DFT results

With MS-PBEl, we obtain for intermetallic TiTa2W3 (P4/mmm) a density of states within about 0.4 eV of the Fermi level of 1.044 states/eV per atom.
Calculations on intermetallic Pt3Ag7 (Pmm2) with EAM (force field) yield a shear modulus (Hill average) of 40.46 GPa, a Young's modulus (Hill average) of 109.5 GPa, a Poisson's ratio (Hill average) of 0.353, a longitudinal speed of sound in a polycrystal of 3.587 km/s, a transverse speed of sound in a polycrystal of 1.708 km/s and an elastic Debye temperature of 226.8 K.